| Compound | Symmetry | Case | Method | Remark | Result |
|---|---|---|---|---|---|
| Mg6CdFeO8 | P4/mmm | - | DFT-PBE | doubtful | D(E) averaged from about 0.4 eV below to about 0.4 eV above EF 0.178 states/eV per atom; spin polarisation in the vicinity of the Fermi level -90.97 % |
| molybdenum mononitride | P63/mmc, #194 | phosphorus incorporated on the nitrogen sublattice (PN), 1 out of 16 | DFT (r2SCAN) | - | D(E) averaged from about 0.4 eV below to about 0.4 eV above EF 0.409 states/eV per atom |
| InLiO | Cmmm, #65 | neutral oxygen vacancy (VO), 24-atom supercell, -0.8% in-plane biaxial strain, (110)-oriented in the ordered crystal's frame | DFT (LDA) | - | D(E) averaged from about 0.4 eV below to about 0.4 eV above EF 0.168 states/eV per atom |
| ordered Zr0.25Ti0.75Si | Pmmm, #47 | - | DFT-PBE | - | D(E) averaged from about 0.4 eV below to about 0.4 eV above EF 0.595 states/eV per atom |
| GaAlNP | R3m | - | DFT-PBE | - | D(E) averaged from about 0.4 eV below to about 0.4 eV above EF 0.169 states/eV per atom |
| TaWGe2Si2 | Amm2, #38 | aluminum incorporated on the germanium sublattice (AlGe) (next to 5 Si, 2 Ta and 3 W), 1 out of 12 | DFT-PBE | - | D(E) averaged from about 0.4 eV below to about 0.4 eV above EF 0.275 states/eV per atom |
| Y3Cu2 | P63/m, #176 | - | DFT-PBEsol | - | D(E) averaged from about 0.4 eV below to about 0.4 eV above EF 1.130 states/eV per atom |
| CaBi2Pb | P4/mmm, #123 | silver incorporated on the lead sublattice (AgPb), 25% Ag-doped | DFT (r2SCAN) | - | D(E) averaged from about 0.4 eV below to about 0.4 eV above EF 0.446 states/eV per atom |